Relaxed structures from a DFT study of a recoiling O atom in InGaZnO4; layered, Ga/Zn-ordered structure, axes b < a < c, bonded to 2 Ga and 2 Zn, 182-atom cell at 0 K, 38° from pointing at a bonded neighbour, on a line that passes 0.5 Å from the O atom 3.2 Å ahead

They can include metastable forms, forms that only their symmetry keeps from distorting, and reference structures, such as a clean host or a free molecule. Many lattices were held, and may come from another functional. Learned potentials proposed many of the starting structures, and made any amorphous part.

A supercell after a recoil (26 Ga, 26 In, 104 O and 26 Zn atoms), relaxed in r2SCAN:
182
Lattice="-9.5233 -3.3002 -8.601 7.7656 -6.6004 -8.5974 3.7603 -9.9006 8.5998" pbc="T T T"
Zn -0.762 -9.888 -15.933
O -3.695 -8.232 -14.062
O -0.793 -9.9 -13.946
In -2.721 -9.899 -13.007
In 0.181 -8.222 -12.983
In 0.172 -11.523 -12.887
O 1.134 -13.173 -11.874
O 1.113 -9.848 -11.87
O -1.774 -8.232 -11.929
O -4.571 -6.572 -11.871
O -1.778 -11.498 -11.778
O 3.992 -8.223 -11.748
Ga -1.791 -8.246 -10.09
Zn 1.069 -16.476 -9.908
Zn 1.094 -13.179 -9.876
Zn 1.072 -9.844 -9.868
Zn -4.613 -6.586 -9.861
Zn 1.05 -6.591 -9.864
Ga -1.77 -11.509 -9.836
Ga 3.989 -11.523 -9.832
Ga 3.982 -8.229 -9.805
Ga -7.502 -4.925 -9.794
O 3.068 -13.163 -9.617
O 3.052 -9.879 -9.635
O -2.647 -9.819 -9.573
O 3.045 -6.581 -9.641
O 0.06 -14.825 -9.52
O 0.073 -11.516 -9.528
O -5.656 -8.225 -9.505
O -0.055 -8.231 -9.457
O 5.851 -8.237 -9.538
O -2.622 -6.687 -9.545
O -5.633 -4.933 -9.51
O -2.355 -4.62 -8.011
O -1.785 -14.802 -7.668
O 3.993 -14.794 -7.663
O -1.779 -11.467 -7.651
O 4.01 -8.235 -7.695
O -7.469 -4.936 -7.672
O 0.995 -13.158 -7.581
O 3.989 -11.502 -7.648
O 6.792 -9.883 -7.564
O 0.973 -9.845 -7.563
O 1.05 -6.669 -7.574
O 6.769 -6.583 -7.568
O 0.969 -16.462 -7.546
O -4.687 -9.867 -7.544
O -4.68 -6.611 -7.543
Ga 0.068 -14.801 -7.364
Ga 0.078 -11.506 -7.35
Ga 5.849 -11.521 -7.363
Ga 5.862 -8.242 -7.391
Ga -5.598 -4.942 -7.359
Zn 2.949 -16.439 -7.326
Zn -2.788 -13.133 -7.282
Zn 2.968 -13.141 -7.267
Zn 2.952 -9.853 -7.281
Zn -2.654 -9.703 -7.289
Ga -5.639 -8.233 -7.349
Ga -0.069 -8.24 -7.321
Zn -2.701 -7.058 -7.258
Zn 3.004 -6.607 -7.257
Ga 0.263 -4.984 -7.31
O -1.566 -5.412 -7.105
O 0.08 -14.785 -5.424
O 5.847 -14.828 -5.402
O 0.098 -11.52 -5.413
O 5.854 -11.531 -5.413
O -5.686 -8.232 -5.406
O 0.07 -8.207 -5.378
O 5.845 -8.247 -5.446
O -5.648 -4.92 -5.41
O 0.236 -4.93 -5.363
O 2.957 -16.455 -5.342
O -2.83 -13.177 -5.302
O 2.925 -13.175 -5.281
O -2.804 -9.86 -5.294
O 8.71 -9.871 -5.293
O 2.956 -9.846 -5.309
O -2.85 -6.685 -5.252
O 2.973 -6.572 -5.273
O -2.823 -3.266 -5.252
In 1.024 -16.461 -4.418
In -1.817 -4.967 -4.39
In 6.798 -16.471 -4.255
In -1.837 -14.819 -4.273
In 3.919 -14.827 -4.298
In 6.793 -13.175 -4.271
In -1.844 -11.521 -4.314
In 3.93 -11.517 -4.311
In -4.723 -9.876 -4.302
In 1.05 -9.858 -4.306
In 6.81 -9.876 -4.295
In -7.608 -8.227 -4.29
In 3.938 -8.222 -4.272
In -4.728 -6.588 -4.269
In 3.942 -4.922 -4.256
In 1.041 -13.152 -4.221
In -1.843 -8.242 -4.19
In 1.076 -6.58 -4.23
In -4.728 -3.284 -4.233
In 1.067 -3.271 -4.237
O 4.866 -16.489 -3.261
O -0.896 -13.163 -3.3
O 4.881 -13.186 -3.266
O -6.634 -9.882 -3.287
O -0.843 -9.897 -3.269
O 4.915 -9.876 -3.285
O -0.852 -6.556 -3.27
O 4.956 -6.575 -3.28
O -0.861 -3.312 -3.294
O 1.983 -14.882 -3.186
O 7.752 -14.823 -3.153
O -3.783 -11.522 -3.171
O 2.035 -11.46 -3.202
O 7.746 -11.521 -3.161
O -3.749 -4.934 -3.173
O -3.797 -8.255 -3.128
O 2.02 -8.223 -3.141
O 2.038 -4.922 -3.122
Ga 1.921 -14.813 -1.277
Zn 4.825 -13.196 -1.276
Zn -0.923 -13.136 -1.3
O 1.044 -13.093 -1.296
Ga 1.999 -11.494 -1.252
Zn -0.889 -9.863 -1.29
Zn 4.863 -9.865 -1.299
Zn -0.9 -6.571 -1.285
Zn 4.887 -6.56 -1.289
Zn -0.9 -3.305 -1.305
Ga 7.724 -14.826 -1.209
Ga -3.787 -11.51 -1.238
Ga 7.726 -11.517 -1.219
Ga -3.792 -8.222 -1.202
Ga 2.012 -8.21 -1.192
Ga 2.009 -4.922 -1.188
O -4.681 -13.173 -0.999
O 6.812 -13.171 -1.023
O -4.724 -9.874 -0.997
O 1.082 -9.849 -1.01
O 6.834 -9.849 -1.016
O 1.075 -6.569 -1.008
O 1.08 -3.27 -1.015
O 9.588 -14.831 -0.906
O -1.946 -11.488 -0.919
O 3.847 -11.518 -0.905
O -1.929 -8.22 -0.923
O 3.869 -8.203 -0.906
O -1.93 -4.929 -0.894
O 3.76 -14.837 -0.807
O 7.726 -14.831 0.923
O 1.994 -11.492 0.917
O 2.025 -8.206 0.948
O 2.022 -4.926 0.943
O 4.781 -13.177 1.048
O -1.065 -13.117 1.025
O -3.797 -11.498 0.957
O -0.995 -9.855 1.044
O 4.764 -9.872 1.045
O -0.993 -6.574 1.047
Ga 9.589 -14.833 1.197
Ga -1.959 -11.477 1.241
Ga -1.921 -8.213 1.246
Ga 3.887 -8.201 1.25
Zn 6.76 -13.156 1.349
Ga 3.85 -11.521 1.252
Zn 0.982 -9.836 1.335
Zn 0.982 -6.57 1.327
Zn 1.007 -3.263 1.317
Zn 0.818 -12.91 1.45
O -1.891 -11.512 3.191
O 3.846 -11.534 3.194
O 3.848 -8.223 3.188
O 6.728 -13.168 3.331
O 0.939 -9.888 3.32
O 0.928 -6.576 3.31
In 4.802 -9.875 4.304
In 1.915 -8.226 4.305
In 1.929 -11.53 4.362
O 2.906 -9.868 5.325
O 5.763 -11.512 5.46
Zn 2.861 -9.876 7.303
